Formula & System & Theory & Remark & ¹⁷⁷Hf Fermi contact hyperfine interaction [MHz] & ¹⁷⁷Hf anisotropic hyperfine parameter b (A∥ = a + 2b) [MHz] \\
\hline
monoclinic HfO2 & Ca_Hf–N_O complex, charge +2, spin 1/2, on the O site with 3 Hf at a mean 2.08 Å, about C1 symmetry, nucleus: Hf with 6 O at 2.01 to 2.24 Å, 3.14 Å from the atom with the most spin & PBEsol on HSE06 geometries & the isotropic part lacks core polarization & 20.9 & 2.88 \\